Calculated properties

DFT-PBEsol run on amorphous Si3N4 with 4.3 NH2 and 4.3 NH per nm², band of the antisymmetric N-H stretch of hydrogen-bonded NH2 bonded to Si (one mode per cell) at the reacting site before the step N-H* + HfCl4 → N-HfCl3* + HCl, 1.2 nm² cell (remark: one small patch, and a learned potential made the glass) finished: d_avg of the bonds involved in the stretching mode = 1.019 Å
r²SCAN+rVV10 run on amorphous InGaZnO4 surface with 6.9 OH groups per nm², band of the Mo-O stretch of O bonded to Ga and Mo (mixed with the Ga-O stretch of O bonded to Ga and Mo; one mode per cell) at the reacting site after the step O-H* + MoO2Cl2 → O-MoO2Cl* + HCl, 1.2 nm² cell (remark: one small patch, and a learned potential made the glass; the product may have lower forms) finished: d_avg of the bonds involved in the stretching mode = 1.830 Å, longitudinal interatomic force constant (Cartesian IFC) of the bond = 25.1 eV/Å², contribution of the assigned motion to the band = 38 %
DFT-PBEsol run on Si(001)-(2×1) surface terminated with hydrogen except at the reaction site, band of the antisymmetric Ge-H stretch of GeH3 bonded to Si (2 modes per cell) at the reacting site after the step Ge2H6(g) → GeH3* + GeH3* (at the two atoms of one dimer (bare Si and bare Sn)), 2.4 nm² cell (remark: the product may have lower forms) finished: d_avg of the bonds involved in the stretching mode = 1.537 Å
rev-vdW-DF2 run on W(110), with half a layer of O in threefold hollows (2×1), band of the symmetric C-H stretch of CH3 bonded to Si (3 modes per cell) at the reacting site after the step SiMe3(NMe2) → SiMe3* + NMe2*, 1.1 nm² cell (remark: the product may have lower forms) finished: d_avg of the bonds involved in the stretching mode = 1.103 Å
HSE06-D3(BJ) run on hydroxylated α-cristobalite SiO2(101) (single silanols, 4.9 OH/nm²), band of the Si-O stretch of OH bonded to Si (mixed with the motion of the slab's own bonds; the lower in wavenumber of 2 such; one mode per cell) at the reacting site before the step O-HfCl3* + H2O2 → O-HfCl2(OOH)* + HCl (earlier: HfCl4 binds at O-H and loses Cl as HCl), 1.6 nm² cell finished: d_avg of the bonds involved in the stretching mode = 1.627 Å
rev-vdW-DF2 run on p(2×2)-O on Ru(0001) at a quarter monolayer in hcp hollows, band of the symmetric C-H stretch of CH3 bonded to Si (3 modes per cell) at the reacting site after the step SiMe3(NMe2) → SiMe3* + NMe2*, 1.0 nm² cell (remark: the product may have lower forms) finished: d_avg of the bonds involved in the stretching mode = 1.103 Å
DFT-PBEsol run on hydroxylated m-HfO2(-111) surface (OH coverage: 2.3 nm⁻² terminal, 2.3 nm⁻² bridging), band of the O-H stretch of hydrogen-bonded OH bonded to three Hf (one mode per cell) at the reacting site after the step O-H* + O-MoO2Cl* → (O)2MoO2* + HCl (earlier: MoO2Cl2 binds at O-H and loses Cl as HCl), 1.3 nm² cell (remark: other bonds also changed, which the equation doesn't show; the product may have lower forms) finished: d_avg of the bonds involved in the stretching mode = 0.991 Å
DFT-PBEsol run on bare Ir(111), band of the Ir-F stretch of F bonded to Ir (one mode per cell) at the reacting site after the step MoF6 → MoF5* + F*, 1.0 nm² cell (remark: the product may have lower forms) finished: d_avg of the bonds involved in the stretching mode = 1.940 Å
DFT-PBEsol run on Rh(111) (clean), band of the Hf-Cl stretch of Cl bonded to Hf (one mode per cell) at the reacting site after the step HfCl4 → HfCl3* + Cl*, 1.0 nm² cell (remark: the product may have lower forms) finished: d_avg of the bonds involved in the stretching mode = 2.327 Å
DFT-PBEsol run on Mo(110) (clean), band of the C-H stretch of CH3 bonded to Al and Mo (the lower in wavenumber of 2 such; one mode per cell) at the reacting site after the step AlMe3 → AlMe2* + Me*, 1.1 nm² cell (remark: the product may have lower forms) finished: d_avg of the bonds involved in the stretching mode = 1.142 Å